{"formula": "Al5Sb3Se3", "sg": "Pmm2", "xc": "HSE06", "cell parameter a [Å]": 4.160, "lattice parameter b [Å]": 12.46, "unit-cell parameter c [Å]": 6.035, "ρ [g/cm³]": 3.914, "nearest-neighbor distance averaged over all atoms [Å]": 2.470, "minimum distance from Se to its nearest neighbors [Å]": 2.319}
{"formula": "rhombohedral LuCsCl2Br2", "sg": "R3m", "case": "at p = 2 GPa", "xc": "r²SCAN", "cell parameter a [Å]": 4.987, "unit-cell parameter c [Å]": 26.31, "ρ [g/cm³]": 4.735, "nearest-neighbor distance averaged over all atoms [Å]": 2.830, "minimum distance from Lu to its nearest neighbors [Å]": 2.550, "distance from Lu to its farthest first-shell neighbor [Å]": 2.934}